Computed values

Al(CH3)3_ads + MoO2F2_ads → Al(CH3)3F_ads + MoO2F_ads over Mo(110); harmonic transition-state theory on rev-vdW-DF2 (remark: this method missed its lab check on barriers; only an estimate, as no saddle converged; further bonds break past the saddle); log10 of the forward rate constant in s⁻¹ (200 °C, per site at unit coverages): 8.3; log10 of the forward rate constant in s⁻¹ (300 °C, per site at unit coverages): 9.2; log10 of the forward rate constant in s⁻¹ (400 °C, per site at unit coverages): 9.8; log10 of the backward rate constant in s⁻¹ (300 °C, per site at unit coverages): 7.4
*CH3C(C)CH → *CH3C(C)C + *H over Ru(0001); harmonic transition-state theory on RPBE//rev-vdW-DF2; log10 of the forward rate constant in s⁻¹ (200 °C): 6.9; log10 of the forward rate constant in s⁻¹ (300 °C): 8.0; log10 of the forward rate constant in s⁻¹ (400 °C): 8.7; log10 of the backward rate constant in s⁻¹ (300 °C, per site at unit coverages): 8.3
reaction Rh(acac)(CO)2* → Rh(acac)(CO)* + CO* on Rh(111) precovered with 5.1 O per nm², 1.57 nm² cell, acac: acetylacetonate; harmonic transition-state theory on optB88-vdW//rev-vdW-DF2 (remark: the same calculation in rev-vdW-DF2 missed its lab check on clean surfaces' barriers; may be too fast, as any rise to the separated fragments isn't counted); log10 of the forward rate constant in s⁻¹ (200 °C): 8.0; log10 of the forward rate constant in s⁻¹ (300 °C): 8.9; log10 of the forward rate constant in s⁻¹ (400 °C): 9.6; log10 of the reaction probability per collision from the gas (300 °C, if the layer doesn't block it): 0.0